[r2SCAN+U+rVV10] manganese titanium chloride MnTiCl4 (P2/m): E_form = -1.76 eV/atom
[r2SCAN+U] F3LiMn2O2 (Cmcm): E_form = -2.56 eV/atom